CoSi2 [Fm-3m], interstitial W / GGA-PBEsol (remark: not checked against measurements) / E_f − E_f,min for W sites, Co-rich limit bounded by zero native defect formation energy: 0.00 eV / E_f − E_f,min for W sites, Si-rich limit bounded by zero native defect formation energy: 0.00 eV / relative formation energy of W (most stable site = 0) at chemical potentials midway between the two limits: 0.00 eV
zirconium trialuminide [#139], W_Al, the 4e Al site, D023 structure / r2SCAN meta-GGA (remark: not checked against measurements) / E_f − E_f,min for W sites, Al-rich limit bounded by zero native defect formation energy: 2.58 eV / E_f − E_f,min for W sites, Zr-rich limit bounded by zero native defect formation energy: 0.00 eV / relative formation energy of W (most stable site = 0) at chemical potentials midway between the two limits: 0.71 eV